First-principles data

Compound & Space group & System & Method & Result \\
\hline
ZrTa$_{2}$C & Cmmm & (100)-oriented surface, terminated by ZrTa$_{2}$C over ZrTa$_{2}$C & DFT-r2SCAN & displacement of surface zirconium atoms away from the middle of the slab -0.08 Å; displacement of surface tantalum atoms away from the middle of the slab -0.06 Å; displacement of surface carbon atoms away from the middle of the slab 0.14 Å \\
antimony oxychloride & P2$_{1}$/c & (010)-oriented surface, terminated by Sb over O & DFT-r2SCAN & displacement of surface antimony atoms away from the middle of the slab -0.20 Å \\
Sc$_{2}$Pd$_{2}$In & P4/mbm & (201)-oriented surface, terminated by Pd over Sc & DFT-r2SCAN & displacement of surface palladium atoms away from the middle of the slab -0.21 Å \\
Cs$_{2}$Te$_{2}$ & Pbam & (010)-oriented surface, terminated by Cs over Te & r2SCAN+rVV10 & displacement of surface cesium atoms away from the middle of the slab 0.03 Å \\
calcite calcium carbonate & - & (0001)-oriented surface, terminated by a half layer of Ca over CO$_{3}$ & DFT-r2SCAN & displacement of surface calcium atoms away from the middle of the slab -0.25 Å \\
Ti3Ge & I-4 & (100) surface, ending in Ti over Ge and Ti & DFT-r2SCAN & displacement of surface titanium atoms away from the middle of the slab -0.23 Å \\
AlWO4 & Cmmm & (100) surface, ending in O over AlWO2 & r2SCAN+U & displacement of surface oxygen atoms away from the middle of the slab 0.12 Å \\
DyB2C2(001) & P4/mbm & outermost layer a half-occupied layer of Dy, subsurface B2C2 & DFT-r2SCAN & displacement of surface dysprosium atoms away from the middle of the slab -0.15 Å \\
AlB2-type manganese diboride & - & (10$\bar{1}$0)-oriented surface, terminated by a half layer of Mn over B & DFT-r2SCAN & displacement of surface manganese atoms away from the middle of the slab -0.24 Å \\
AgBS2 & C2/c & (010) surface, ending in 2 S over Ag & r2SCAN+rVV10 & displacement of surface sulfur atoms away from the middle of the slab 0.05 Å \\
K3La(AsO4)2 & P21 & (100) surface, ending in K over O & DFT-r2SCAN & displacement of surface potassium atoms away from the middle of the slab -0.22 Å \\
RbGd$_{2}$CuS$_{4}$ & Cmcm & (100)-oriented surface, terminated by RbGd$_{2}$CuS$_{4}$ over RbGd$_{2}$CuS$_{4}$ & DFT-r2SCAN & displacement of surface rubidium atoms away from the middle of the slab 0.23 Å; displacement of surface gadolinium atoms away from the middle of the slab -0.27 Å; displacement of surface copper atoms away from the middle of the slab -0.38 Å \\
hibonite (calcium hexaaluminate) & - & (10$\bar{1}$2)-oriented surface, terminated by a half layer of Al over AlO & DFT-r2SCAN & displacement of surface aluminum atoms away from the middle of the slab -0.61 Å \\
Ca3Si2As4 & P21/c & (010) surface, ending in Ca2As over As & DFT-r2SCAN & displacement of surface arsenic atoms away from the middle of the slab 0.11 Å \\
Ca$_{2}$Pt$_{4}$Ge$_{3}$Si & P$\bar{4}$m2 & (112)-oriented surface, terminated by PtGe over Ca$_{2}$Pt$_{2}$GeSi & DFT-r2SCAN & displacement of surface germanium atoms away from the middle of the slab -0.04 Å; displacement of surface platinum atoms away from the middle of the slab -0.41 Å \\
Ni$_{2}$Sc$_{2}$O$_{7}$ & Fd$\bar{3}$m & (100)-oriented surface, terminated by a half layer of Ni$_{2}$Sc$_{2}$ over O & r2SCAN+U & displacement of surface nickel atoms away from the middle of the slab 0.41 Å; displacement of surface scandium atoms away from the middle of the slab -0.18 Å \\
Ba2MgSeO6 & Fm-3m & (111) surface, ending in half a plane of Mg over Ba & DFT-r2SCAN & displacement of surface magnesium atoms away from the middle of the slab -0.61 Å \\
Sc$_{3}$S$_{2}$ & R$\bar{3}$m & (01$\bar{1}$5)-oriented surface, terminated by Sc over S, Sc and S & DFT-r2SCAN & displacement of surface scandium atoms away from the middle of the slab -0.26 Å \\
Sr$_{3}$CrN$_{3}$ & P6$_{3}$/m & (0001)-oriented surface, terminated by Sr$_{3}$CrN$_{3}$ over Sr$_{3}$CrN$_{3}$ & DFT-r2SCAN & displacement of surface strontium atoms away from the middle of the slab -0.01 Å; displacement of surface chromium atoms away from the middle of the slab -0.09 Å; displacement of surface nitrogen atoms away from the middle of the slab -0.07 Å \\
rock-salt YTe & Fm-3m & (111) surface, ending in half a plane of Te over Y & r2SCAN+rVV10 & displacement of surface tellurium atoms away from the middle of the slab -0.01 Å \\
SrGa$_{2}$Sb$_{2}$O$_{7}$ & R32 & (0001)-oriented surface, terminated by a half layer of Sr over 3 O & DFT-r2SCAN & displacement of surface strontium atoms away from the middle of the slab -0.62 Å \\
MgCd$_{2}$Te$_{3}$ & Cc & (010)-oriented surface, terminated by MgCdTe$_{2}$ over Cd$_{2}$Te$_{2}$ & r2SCAN+rVV10 & displacement of surface tellurium atoms away from the middle of the slab 0.22 Å; displacement of surface cadmium atoms away from the middle of the slab -0.57 Å; displacement of surface magnesium atoms away from the middle of the slab -0.54 Å \\
rubidium ozonide & P2$_{1}$/c & (001)-oriented surface, terminated by O over O and Rb & DFT-r2SCAN & displacement of surface oxygen atoms away from the middle of the slab -0.18 Å \\
ZrTa$_{2}$C$_{3}$ & Immm & (001)-oriented surface, terminated by a half layer of ZrC over TaC & DFT-r2SCAN & displacement of surface zirconium atoms away from the middle of the slab -0.16 Å; displacement of surface carbon atoms away from the middle of the slab -0.20 Å \\